1. tetragonal CeC2: HSE06 (remark: in its own antiferromagnetic order) magnetization M 0.0 Bohr magnetons per atom